Simulation summary

r2SCAN+rVV10//rev-vdW-DF2 predicts that the dissociation of adsorbed CH2N into adsorbed HCN and H on Ru(0001) (remark: the same calculation in rev-vdW-DF2 missed its lab check) has a reaction barrier measured from the adsorbed reactant of 0.99 eV.
HSE06 hybrid DFT predicts that the point defect N_Si in Si (net spin 1 μB at charge 0 and 0 μB at charge -1) (remark: such energies were too low in their lab check) has a vertical optical transition energy for electron ionization at q = -1 of 0.49 eV, a vertical emission energy for radiative hole capture at charge state -1 of 0.65 eV and a vertical photoionization energy for hole emission from charge state 0 of 1.11 eV.